low-density amorphous structure of InGaZnO4 at 4.75 grams per cubic centimetre, O atom (bonded to 2 In, 1 Ga and 1 Zn; 2.69 Å from the defect) at an O vacancy holding two H (charge +2; as one H on metal and a hydroxyl; the missing O was bonded to 2 In, 1 Ga and 1 Zn; nearest metals Ga at 1.9 Å, In at 2.2 Å, In at 2.6 Å, Zn at 2.6 Å and Zn at 3.5 Å)
functional: r2SCAN
remark: not checked against measurements; a learned potential made the glass; without the cell's charged background, about 0.2 eV higher per unit of positive charge; with the core hole its sign may differ
O 1s BE shift (initial state only) vs. mean O BE of the defect-free film: 0.64 eV
change in the atom's initial-state O 1s binding energy on introducing the defect: 0.15 eV